As measured, BaAg2SiSe4 (I-42m) has a band gap of 1.83 eV (tetragonal). r2SCAN+rVV10 predicts that BaAg2SiSe4 [I-42m] has a calculated band gap of 0.7 eV.